Calculated properties

Compound & Case & Functional & Remark & Longest Ni-C bond length within the adsorbate [Å] & Longest C-C bond length within the adsorbate [Å] \\
\hline
Ni(CH2CHCH2)(CH2CCH2) adsorbed on Ni-terminated δ-Ni2Si(100) (axes b < a < c) precovered with 8.6 SiCl per nm² & 1.05 nm² cell & rev-vdW-DF2 & the surface itself rearranges; the layer rearranges into a lower form than its reference; an adsorbed state may be short-lived & 2.18 & 1.43 \\